Simulation summary

At the r2SCAN level, RbPdH2F8 (P-1) shows a ΔE<sub>hull</sub> of 31 meV atom⁻¹, a cohesive energy (E<sub>coh</sub>) of 3.09 eV per atom and a theoretical density of 3.30 g/cc. According to r2SCAN, ZrTiPd (I4mm) has a bulk elastic modulus of 137 GPa.